First-principles data

Q: What does r2SCAN+D4 give for USb2O6 (space group C2/m)?
A: The G-modulus is 37 GPa and the E-modulus is 87 GPa.

Q: What does DFT-r2SCAN give for LaIrIn4 (space group Cmcm)?
A: The G-modulus is 34 GPa and the E-modulus is 89 GPa.

Q: What does DFT-r2SCAN give for TbGa3(BO3)4 (space group R32)?
A: The G-modulus is 69 GPa and the E-modulus is 185 GPa.

Q: What does r2SCAN+rVV10 give for Nb3Ge (triniobium germanide) (space group P4_2/n)?
A: The G-modulus is 71 GPa and the E-modulus is 190 GPa.